Task: estimate the HSE06-D3(BJ)//r2SCAN+rVV10 result for the reaction O-H* + HfI4 → O-HfI3* + HI on amorphous MoO3 slab with a surface OH density of 4.1 per nm², modeling the native oxide on molybdenum (1.46 nm² surface unit cell) (remark: not checked against measurements; a structure isn't fully relaxed; one patch of a glass that a learned potential made).
Answer: ΔE, separated reactants → separated products -0.77 eV and ΔE_des (gaseous product) 0.67 eV

Q: What does r2SCAN+rVV10//rev-vdW-DF2 give for the reaction Rh(cod)(Cp)* → Rh(cyclo[CCHCHCHCH])(cod)* + H* on Rh(111) (cod: 1,5-cyclooctadiene) (remark: this method puts whole depositions too far uphill; the slab's lower magnetic state isn't used)?
A: The reaction energy at infinite separation of the adsorbed species is -2.09 eV.

Q: What does RPBE//rev-vdW-DF2 give for the O-transfer step from adsorbed CH2C(O)CHC(C)O to the Ru(10-11) surface, CH2C(O)CHC(C)O* → CH2C(O)CHCC* + O* (remark: not checked against measurements)?
A: The reaction energy at infinite separation of the adsorbed species is -0.86 eV.

Q: What does optB88-vdW//r2SCAN+rVV10 give for the reaction O-H* + B2H6 → O-B2H5* + H2 on dried amorphous SiO2, with strained, exposed Si and 1.4 free OH per nm² (1.45 nm² cell) (remark: not checked against measurements; one patch of a glass that a learned potential made; other bonds change too; the gaseous product is hardly bound there; the slab has a lower form)?
A: The reaction energy from the separated reactants to the adsorbed products is -0.09 eV.

Q: What does RPBE//rev-vdW-DF2 give for the surface dissociation step CH2CHCHC* + * → CHCHCHC* + H* on Al/Sc-terminated Al3Sc(111) (remark: not checked against measurements)?
A: The reaction energy at infinite separation of the adsorbed species is -0.21 eV.

Task: estimate the r2SCAN+rVV10//rev-vdW-DF2 result for the reaction Al(acac)(CH3)2* → Al(CH3)2* + acac* on Mo(110) (acac: acetylacetonate) (remark: this method puts whole depositions too far uphill).
Answer: reaction energy at infinite separation of the adsorbed species 0.45 eV

Q: What does HSE06-D3(BJ)//r2SCAN+rVV10 give for the reaction O-H* + HfCpCl3 → O-Hf(C5H5)Cl2* + HCl (HfCpCl3 = trichloro(cyclopentadienyl)hafnium) on monoclinic ZrO2(-111), hydroxylated (4.5 bridging OH per nm²) (1.33 nm² surface unit cell) (remark: not checked against measurements)?
A: The ΔE, separated reactants → separated products is -1.86 eV.

Q: What does optB88-vdW//rev-vdW-DF2 give for the surface reaction H2O* + I* → HI* + OH* on the Si-terminated NiSi2(111) surface (remark: not checked against measurements)?
A: The reaction energy at infinite separation of the adsorbed species is 0.17 eV.

Q: What does r2SCAN+rVV10 give for the reaction Si-F + HF → Si-F + HF of one molecule with one Si-F bond in FSG (SiOF) with 7 at.% F (modeled as Si36F8O68) (lowest located in a site search for this bond type) (remark: this method missed its lab check on reaction energies; the glass is a bond-switching model; an exchange, so it measures only a rearrangement of the glass)?
A: The reaction energy ΔE (from the isolated molecule and bare glass, byproduct released as gas, negative if favorable) is 0.00 eV.

Task: estimate the RPBE//rev-vdW-DF2 result for *Al(CH3)2 → *Al(CH3) + *CH3 on the Al-terminated (110) facet of Al3Ti (remark: this method puts whole depositions too far uphill).
Answer: reaction energy at infinite separation of the adsorbed species -0.04 eV

Task: estimate the r2SCAN+rVV10//rev-vdW-DF2 result for the reaction CH2CC* + O* → CHCC* + OH* on Co(0001) (remark: not checked against measurements).
Answer: reaction energy at infinite separation of the adsorbed species 0.22 eV

Q: What does r2SCAN+rVV10 give for the reaction O-AlMe(OiPr)* + O3 → O-Al(OiPr)(OOOMe)* (oxidant's insertion; following O-H* + AlMe2(OiPr) → O-AlMe(OiPr)* + CH4; the grafted Al is bonded to one O and one OH of the surface) on hydroxyl-terminated α-Al2O3(0001), 15.3 bridging OH per nm² (surface cell area 1.37 nm²) (remark: not checked against measurements)?
A: The reaction energy relative to the separated reactants is -3.65 eV and the reaction energy for the lowest-energy site found, from separated reactants to product is -3.71 eV.

Q: What does optB88-vdW//r2SCAN+rVV10 give for the reaction SiH3Me → SiH2Me* + H* (opening one of the surface's Si-Ge bonds; SiH3Me = methylsilane) on dimerized (100) face of Si0.5Ge0.5 (2×1 reconstruction, every dimer atom singly H-terminated) (1.22 nm² surface unit cell) (remark: not checked against measurements; one random arrangement of the alloy)?
A: The reaction energy from the separated reactants to the adsorbed products is -0.38 eV.

Q: What does RPBE//rev-vdW-DF2 give for Al–Cl bond cleavage (Al(N(CH3)2)3Cl* → Al(N(CH3)2)3* + Cl*) on the Al/Ni termination of NiAl(110) (remark: this method puts whole depositions too far uphill)?
A: The reaction energy at infinite separation of the adsorbed species is -0.32 eV.

Task: estimate the r2SCAN+rVV10 result for the ligand transfer O* + SF4 → O-SF3* + F*, which hands F to a top Sn atom (originally bonded to 5 O) on bare rutile SnO2(110) (1.29 nm² cell) (remark: not checked against measurements; sensitive to the slab's thickness).
Answer: reaction energy from the separated reactants to the product -2.10 eV

Q: What does rev-vdW-DF2//r2SCAN+rVV10 give for the reaction SiHCl* → Si* + HCl(g) (elimination from an adsorbed fragment; the group's Cl leaves with one of its own H atoms) bridging neighbouring atoms of two dimers in one row (Si and Si) on otherwise H-covered Si(001)-2×1 (2.36 nm² cell) (remark: not checked against measurements; the reference surface relaxed to a lower form)?
A: The reaction energy with products at infinite separation is 2.07 eV, the reaction energy with products still adsorbed is 1.87 eV and the desorption energy of the volatile product is 0.20 eV.